## V₃Fe (Pm-3n, cubic), (001) in-plane biaxial strain of -2.25%, no out-of-plane cell relaxation
r2SCAN meta-GGA results
calculated bandgap energy: 0.00 eV

## CaPb₃Ga₄O₁₀ (P1, triclinic)
r2SCAN meta-GGA results
E_form: -1.84 eV per atom

## NaRhF₆ (R-3, rhombohedral), -2.4% equibiaxial strain in (0001)
SevenNet-0 (machine-learned potential) results
remark: doubtful: it relaxed to a cell whose proportions differ from the given one's by over 8%
E(ε) − E(0): 0.529 meV per atom
average in-plane stress (tensile positive): -0.227 GPa

## ordered In₀.₇₅Ga₀.₂₅SeI (P1, triclinic)
rVV10 results
calculated bandgap energy: 0.73 eV